{"formula": "ZrIr3B4", "sg": "P63/m", "xc": "r²SCAN", "field gradient Vzz (Ir) [×10²¹ V/m²]": 10.3, "field gradient's asymmetry (Ir)": 0.47}